DFT results

Calculations on Be2Al2CSeS2 [P-4m2] (temperature: 300) with r²SCAN yield a c-axis lattice thermal conductivity at 300 K from the Boltzmann transport equation with r2SCAN of 34.32 W/mK and a r2SCAN gain in phonon thermal conductivity at 300 K with all elements monoisotopic of 16.2 %.
With r2SCAN+U, we obtain for VCu2NaO4 [Pmn21] a net magnetic moment μ of 0.00 μ_B/atom.